Calculated properties

## O₃ on α-quartz SiO₂(0001) with a surface F density of 9.7 nm⁻², molecular adsorbate, areal density 0.70 nm⁻²
r2SCAN+rVV10 results
Q_Bader(adsorbate), net: 0.01 e
adsorption-induced vacuum level shift: -0.17 eV

## adsorbed WOCl₄ on a bare monoclinic ZrO₂ (1̄11) surface, molecular adsorbate, areal density 0.75 nm⁻²
r2SCAN+rVV10 results
remark: partly dissociated, with a bond stretched by over 18%
Q_Bader(adsorbate), net: -0.32 e
adsorption-induced vacuum level shift: 0.90 eV

## Ni(CH2CHCH2)Cp adsorbed on Al/Ni-terminated NiAl(110) precovered with 10.7 H per nm², lateral cell area: 0.94 nm²
rev-vdW-DF2 results
adsorbate net charge from Bader charge analysis: 0.04 e
change in work function due to adsorption: -0.71 eV
highest harmonic vibrational frequency of the adsorbate: 3151 cm^-1

## CH3CCHCCH adsorbed on Al-terminated Ni2Al3(10-11)
rev-vdW-DF2 results
adsorbate net charge from Bader charge analysis: -3.47 e
ΔΦ (after minus before adsorption) at one adsorbate per 1.21 nm²: 0.04 eV
highest harmonic vibrational frequency of the adsorbate: 2961 cm^-1